Crystal & Symmetry & System & Theory & Remark & Result & measured \\
\hline
orthorhombic Ta$_3$Cu$_6$La$_3$Ba$_6$O$_{25}$ & Pmm2, No. 25 & - & DFT (r2SCAN) & - & energy of formation -2.60 eV/atom & - \\
NaSbO2(OH)2 & P21/c & - & r²SCAN+rVV10 & - & energy of formation -1.49 eV/atom & - \\
rhombohedral Ti$_9$H$_2$ & R3m, No. 160 & NSP calculation & DFT (r2SCAN) & - & density 4.47 g/cm³; cohesive energy 4.37 eV/atom; states at Fermi level 0.706 per eV per atom & - \\
monoclinic ZrAgRbTe$_2$S(10-1) surface & P2$_1$/m, No. 11 & - & DFT (r2SCAN) & - & ionization energy 1.91 eV & - \\
monoclinic Al$_2$MgNa$_4$GeO$_8$ & Pc, No. 7 & - & DFT (r2SCAN) & - & hole self-trapping energy 1.05 eV; depth of the self-trapped hole's level 2.31 eV & - \\
orthorhombic Hf$_3$S & Cmcm, No. 63 & He in an interstitial position & DFT (r2SCAN) & - & change of the cell's net moment with one He atom added 0.00 μB & - \\
MnNi6Ir & Fm-3m & - & DFT (r2SCAN) & - & energy of formation -0.11 eV/atom & - \\
trigonal Dy$_2$O$_2$I & P-3m1, No. 164 & - & r²SCAN+rVV10 & 4f levels left out & computed band gap 0.00 eV & - \\
tetragonal In$_2$Ba$_3$O$_6$ & I4/mmm, No. 139 & - & DFT (r2SCAN) & - & net moment 0.00 μB/atom & - \\
tetragonal MoTi$_9$N$_{10}$ & P4/m, No. 83 & - & DFT (r2SCAN) & - & volume 9.5 Å³/atom & - \\
D88 Zr$_5$Si$_3$ & - & - & DFT (r2SCAN) & - & mean energy of a set of vacancies 2.47 eV & - \\
CsDyZnSe3 & Cmcm & - & DFT (r2SCAN) & - & density 5.44 g/cm³; energy above competing phases -34 meV/atom & density 5.59 g/cm³ (orthorhombic, 153 K, X-ray density) \\